Computed values

- BiZrO4 (P-1): DD-r²SCANH with spin-orbit coupling lowest direct band-to-band transition energy minus band gap in DD-r2SCANH 0.00 eV
- anti-CdI2-type Ti2O (P-3m1): r²SCAN+D4 V/N 12 Å³/atom
- Fe2Co5 (C2/m): r2SCAN transport spin polarisation P_t (negative for minority spin) 67 %, ω_p,min over all directions 6.97 eV, maximum plasma frequency over all directions 7.24 eV, ρ × λ 7.3 10⁻¹⁶ Ω m², ρλ along the best axis 6.4 10⁻¹⁶ Ω m², ρ × λ (worst-case axis) 8.7 10⁻¹⁶ Ω m²
- SrCu₂Ga₃ (Cmcm): r²SCAN+rVV10 density 6.66 g/cc, formation energy with respect to competing phases -2 meV per atom, atomization energy per atom 3.59 eV per atom, D(E_F) 0.18 per eV per atom